First-principles data

initially bare anatase TiO2(001), after replacing 5.5 O per nm² by S, 1.28 nm² cell by r2SCAN+rVV10 (remark: the starting surface has a lower form) → number of broken back bonds in the cell 0
initially bare (100) surface of NbN after replacing 10.3 N per nm² with 3 F each, 0.78 nm² cell by r2SCAN+rVV10 (remark: a rebuilt layer, which a real surface needn't reach; the slab may be too thin) → number of broken back bonds in the cell 16
rearranged bare β-Si3N4(0001) after HF adsorption to a coverage of 1.3 nm⁻², 1.50 nm² cell by r2SCAN+rVV10 → number of broken back bonds in the cell 0
initially bare W(100), after adsorbing 7.5 F per nm², 0.80 nm² cell by r2SCAN+rVV10 (remark: r2SCAN+rVV10's magnetism here may be an artefact) → number of broken back bonds in the cell 0
initially unpassivated, dimerized diamond (100) in the symmetric (2×1) structure, after adsorbing 7.9 oxygen atoms per nm², 1.01 nm² cell by r2SCAN+rVV10 (remark: a rebuilt layer, which a real surface needn't reach; r2SCAN+rVV10's magnetism here may be an artefact) → number of broken back bonds in the cell 6
initially bare 4H-SiC(11-20), after adsorbing 7.5 Cl per nm², 1.07 nm² cell by r2SCAN+rVV10 → number of broken back bonds in the cell 0
Si(111)-(2×2) adatom/rest-atom model + 7.8 HBr/nm² (adsorbed on the bare surface), 1.53 nm² cell by r2SCAN+rVV10 (remark: a rebuilt layer, which a real surface needn't reach) → number of broken back bonds in the cell 12
(0001)-oriented GaN with NH2 (θ = 0.75) and NH3 (θ = 0.25) preadsorbed on separate top Ga atoms, plus HF adsorbed at an areal density of 1.0 × 10¹⁴ cm⁻², 1.05 nm² cell by r2SCAN+rVV10 (remark: the polar slab has an unscreened field) → number of broken back bonds in the cell 0
Si–Co–Si-terminated CoSi2(111) dosed from the pristine state to 8.2 adsorbed S per nm², 1.10 nm² cell by r2SCAN+rVV10 (remark: a rebuilt layer, which a real surface needn't reach) → number of broken back bonds in the cell 8
gold (100) surface, bare before adsorption, with 17.8 × 10¹⁴ S atoms/cm² adsorbed, 1.34 nm² cell by r2SCAN+rVV10 (remark: a rebuilt layer, which a real surface needn't reach) → number of broken back bonds in the cell 150
tantalum (110) surface, bare before adsorption, with 13.0 × 10¹⁴ Cl atoms/cm² adsorbed, 0.92 nm² cell by r2SCAN+rVV10 → number of broken back bonds in the cell 0
initially bare (100) surface of ZrN after replacing 1.2 N per nm² with 3 F each, 0.84 nm² cell by r2SCAN+rVV10 → number of broken back bonds in the cell 0
HF-loaded (4.0 per nm²) AlN(0001) with 75 % F coverage relative to top-layer Al, 1.00 nm² cell by r2SCAN+rVV10 (remark: a rebuilt layer, which a real surface needn't reach; the polar slab has an unscreened field) → number of broken back bonds in the cell 10
initially bare rutile SnO2(110), after adsorbing 1.6 HBr per nm², 1.29 nm² cell by r2SCAN+rVV10 (remark: sensitive to the slab's thickness) → number of broken back bonds in the cell 0
H-terminated Ge(111) (one H per top Ge atom) with 0.8 HCl per nm² adsorbed, 1.25 nm² cell by r2SCAN+rVV10 (remark: a rebuilt layer, which a real surface needn't reach) → number of broken back bonds in the cell 1
rhodium (111) surface, bare before adsorption, with 8.0 × 10¹⁴ N atoms/cm² adsorbed, 0.75 nm² cell by r2SCAN+rVV10 (remark: r2SCAN+rVV10's magnetism here may be an artefact) → number of broken back bonds in the cell 0
copper (100) surface, bare before adsorption, with 7.9 × 10¹⁴ F atoms/cm² adsorbed, 1.01 nm² cell by r2SCAN+rVV10 → number of broken back bonds in the cell 0
hydroxylated MgO(111) with 3.3 of its 13.1 bridging OH groups per nm² replaced by F, 0.92 nm² cell by r2SCAN+rVV10 → number of broken back bonds in the cell 0